DFT results

| crystal | space group | system | theory | formation energy with Fermi level at valence band top (charge +1) [eV] | formation energy with Fermi level at valence band top (charge 0) [eV] |
|---|---|---|---|---|---|
| perovskite CaZrS3 | Pnma | La substitutional on Ca, at the allowed chemical potentials that minimize its formation energy | r2SCAN with HSE06 band edges | -1.89 | 0.13 |